DFT results

crystal	symmetry	system	method	remark	result
MnRuIrGe	F-43m	-	r2SCAN+rVV10	-	density of states N(E) averaged over approximately EF ± 0.2 eV 0.552 states/eV per atom; average electron speed at the Fermi level 3.224 10⁵ m/s; degree of spin polarisation around EF 92.20 %; largest single-site spin moment (m_max) 3.673 μB
Ni5Fe3 (11-20)	#160	4.9 Å film	PBEsol	-	density of states N(E) averaged over approximately EF ± 0.2 eV 1.414 states/eV per atom; degree of spin polarisation around EF -70.24 %; largest single-site spin moment (m_max) 2.956 μB
InSb2Se	#160	-	OFR2	-	density of states N(E) averaged over approximately EF ± 0.2 eV 0.404 states/eV per atom; average electron speed at the Fermi level 5.765 10⁵ m/s
RuCrNbTa	-	slab model of the (110) surface, about 11 Å thick, with Mn for the outermost Cr	SG4	doubtful	density of states N(E) averaged over approximately EF ± 0.2 eV 0.816 states/eV per atom
CuZrSi (0 0 1)	#62	14.4 Å film	PBEsol	-	density of states N(E) averaged over approximately EF ± 0.2 eV 0.664 states/eV per atom
CuAg7 (1 0 0)	#65	15.5 Å film	LDA	-	density of states N(E) averaged over approximately EF ± 0.2 eV 0.268 states/eV per atom
Pt2B (0 1 0)	#58	13.9 Å film	r2SCAN	doubtful	density of states N(E) averaged over approximately EF ± 0.2 eV 0.262 states/eV per atom
HfScP2 (1 1 0)	#141	5.5 Å film	LDA	-	density of states N(E) averaged over approximately EF ± 0.2 eV 0.463 states/eV per atom
Cu2CaSi (11-20)	#166	6.1 Å film	r2SCAN	-	density of states N(E) averaged over approximately EF ± 0.2 eV 0.398 states/eV per atom
Al2Ag2La	#139	-	PBEsol	-	density of states N(E) averaged over approximately EF ± 0.2 eV 0.640 states/eV per atom; Hill shear modulus 30.92 GPa; E_Hill 82.66 GPa; elastic stiffness constant C11 129.6 GPa; elastic stiffness constant C12 45.60 GPa; elastic stiffness constant C13 74.41 GPa
Nb4V2C3	P31m	(10-10) surface, 13.7 Å film	PBEsol	-	density of states N(E) averaged over approximately EF ± 0.2 eV 0.637 states/eV per atom
MoTaB (0 0 1)	#63	4.7 Å film	BEEF-vdW	-	density of states N(E) averaged over approximately EF ± 0.2 eV 0.494 states/eV per atom